First-principles data

At the PBEsol on HSE06 geometries level, Si on Zn's site next to a vacancy of Zn in wurtzite ZnO in P63mc (charge +1, spin 1/2, about C1 symmetry, nucleus: Zn with 4 O at 1.93 to 2.01 Å, 2.01 Å from the atom with the most spin) shows a zinc-67 nuclear quadrupole coupling constant (NQCC) of 8.76 MHz and a Voronoi spin population of the atom of 0.017 electrons.